First-principles data

* InAlAsSb (#25): DFT (PBEsol) lowest optical phonon at the zone centre (negative if imaginary) 53.73 cm⁻¹